Calculated properties

crystal	symmetry	case	functional	result	measured
Bi2S3	R-3c	+0.8% uniaxial strain along [0001]	HSE06	a 7.203 Å; cell parameter along the c axis 18.68 Å; D_calc 6.104 g/cm³; mean nearest-neighbour distance 2.748 Å; minimum first-shell distance around Bi 2.748 Å; longest Bi–X distance (X = first-shell neighbor) 2.893 Å	unstrained Bi2S3 (bismuthinite, stibnite type, Pnma): density 6.8081 g/cm³ (299 K, X-ray diffraction)
YBiO2I2	P4mm	-	r²SCAN+D3(BJ)	a 3.955 Å; cell parameter along the c axis 9.258 Å; D_calc 6.694 g/cm³; mean nearest-neighbour distance 2.636 Å; minimum first-shell distance around O 2.254 Å; longest O–X distance (X = first-shell neighbor) 2.326 Å	-
InMoO4F	C2/m	-3% [001] uniaxial strain	r2SCAN	a 9.141 Å; unit cell dimension b 7.115 Å; D_calc 4.153 g/cm³; mean nearest-neighbour distance 1.858 Å; minimum first-shell distance around F 2.100 Å; longest F–X distance (X = first-shell neighbor) 2.128 Å	-
Fe2BiSbO8	Immm	-	HSE06	a 6.294 Å; unit cell dimension b 6.502 Å; cell parameter along the c axis 6.727 Å; D_calc 6.881 g/cm³; mean nearest-neighbour distance 1.997 Å; longest Fe–X distance (X = first-shell neighbor) 2.048 Å	-